DFT results

rVV10 run on Ga2InNSb2 (Cm) finished: DOS within ~0.2 eV of E_F = 0.160 states/eV per atom
r2SCAN+D3(BJ) run on Ga2Na2S3Se (R3m) finished: DOS within ~0.2 eV of E_F = 0.682 states/eV per atom
PBEsol run on Al3Mn4Si (P4/mmm), +2.25% biaxial strain in (001), no Poisson relaxation finished: DOS within ~0.2 eV of E_F = 0.832 states/eV per atom, degree of spin polarisation around E_F = -68.51 %, maximum spin magnetic moment on a single atom = 2.026 μ_B, strain energy = 13.16 meV/atom, average of the two in-plane principal stresses (tension taken as positive) = 7.522 GPa
LDA run on IrTiGe (F-43m) finished: DOS within ~0.2 eV of E_F = 1.489 states/eV per atom, mean Fermi speed = 2.266 10⁵ m/s
optB88-vdW run on hafnium ditelluride (P63mc), +2% (0001) biaxial strain finished: DOS within ~0.2 eV of E_F = 0.173 states/eV per atom, strain energy = 7.112 meV/atom, average of the two in-plane principal stresses (tension taken as positive) = 1.733 GPa
TM run on Mo2NbHfC4 (Cmmm) finished: DOS within ~0.2 eV of E_F = 0.401 states/eV per atom
r2SCAN+rVV10 run on CaPd3B (P4mm) finished: DOS within ~0.2 eV of E_F = 0.336 states/eV per atom
LDA run on LaCuAl6 (P4/mmm) finished: DOS within ~0.2 eV of E_F = 0.301 states/eV per atom
PBEsol run on In5Sr (P6/mmm), sheared by +2.25% between the [11-20] and [0001] axes finished: DOS within ~0.2 eV of E_F = 0.485 states/eV per atom, strain energy = 0.735 meV/atom, shearing stress = 0.394 GPa
PBEsol run on CuAl (P6/mmm), uniaxially strained by -1.2% along [1-100] finished: DOS within ~0.2 eV of E_F = 0.305 states/eV per atom, strain energy = 0.773 meV/atom, uniaxial stress (tension positive) = -1.437 GPa
HSEsol+SOC run on MoPtAl2 (P4/mmm), -3% biaxial strain in the (001) plane, other dimensions held finished: DOS within ~0.2 eV of E_F = 0.380 states/eV per atom, mean Fermi speed = 3.609 10⁵ m/s, strain energy = 43.86 meV/atom, average of the two in-plane principal stresses (tension taken as positive) = -17.58 GPa
HSE06 run on SnInCu6 (P-6m2), constrained to the Ni6InSn lattice finished: DOS within ~0.2 eV of E_F = 0.213 states/eV per atom